Computed values

tantalum nitride in P-6m2, hexagonal, vacancy-mediated copper diffusion, substituting for Ta, as a complex with a vacant Ta site; r²SCAN; Bader charge on Cu at the saddle point 0.53 e; m_Cu at the TS 0.03 Bohr magnetons; saddle-point relaxation volume -3.0 Å3; nearest copper-nitrogen distance at the transition state 2.27 Å; nearest copper-tantalum distance at the transition state 2.81 Å
W (110), bare, reaction Hf(NMe2)4 → Hf(NMe2)3* + NMe2* (Hf(NMe2)4 = tetrakis(dimethylamido)hafnium) at a full inhibitor layer of butylamine (bound by BuNH2 → C4H10N* + ½ H2; 6.1 per nm²), less one molecule per cell,, lateral cell area 1.48 nm², under 10 Pa of gas; transition-state theory on rev-vdW-DF2//r²SCAN+rVV10 (remark: not checked against measurements; from a constrained structure, not a true saddle; the final products' energy is unknown; with estimated vibrations); log10 of net reaction events per site per second at 150 °C, disregarding competing reactions -82.0; log10 of net reaction events per site per second at 250 °C, disregarding competing reactions -67.7; log10 of net reaction events per site per second at 350 °C, disregarding competing reactions -57.9
gas-phase electron-impact dissociative ionization e + TiCl<sub>2</sub>(OH)<sub>2</sub> → TiCl<sub>2</sub>(OH)⁺ + OH + 2e; CCSD(T)//ωB97X-D3(BJ) (remark: not checked against measurements; some of this molecule's thresholds have a large triples correction); 0 K thermochemical threshold energy 12.96 eV
RuCpEt(CO)2 adsorbed on amorphous Si2N2O with 1.7 NH2, 3.4 OH and 3.4 NH per nm², adsorbed without dissociation, 0.85/nm²; r²SCAN+rVV10 (remark: not checked against measurements; one small patch, and a learned potential made the glass; the surface is metastable, as it has a lower form); energy of adsorption, negative when adsorption is favorable -0.84 eV